{"compound": "an O vacancy near the interface of SiO2 on Si(001)", "system": "3.1 Å into the amorphous SiO2 from interface 2, at a site bonded to 2 Si", "method": "HSE06", "remark": "one site in one model; the carrier is trapped on other atoms nearby; its rebonding leaves an atom further out short of a bond; the defect moves or rebonds away from this site", "shortest distance across the vacancy, Si-Si (charge state +1) [Å]": 3.39, "largest Hirshfeld spin of one atom, on Si (charge state +1) [μB]": 0.56}
{"compound": "Si₄O₅N₂/Si(001) interface with a nearby oxygen vacancy", "system": "4.7 Å from interface 1 in a-Si₄O₅N₂, coordinated by 2 Si", "method": "HSE06", "remark": "one site in one model; the defect moves or rebonds away from this site; its rebonding leaves an atom further out short of a bond", "shortest distance across the vacancy, Si-Si (charge state +1) [Å]": 4.60}